DFT results

Task: estimate the r2SCAN result for substitutional Al on the Si site near the interface of SiO2 on the polar faces of Al0.25Ga0.75N (interface 2 between Al0.25Ga0.75N (N face, (000-1)) and amorphous SiO2, 3.8 Å into the SiO2, 4 O nearest neighbours) (remark: one site in one model; shallow levels aren't counted).
Answer: stable charge across the gap of Al0.25Ga0.75N -1 e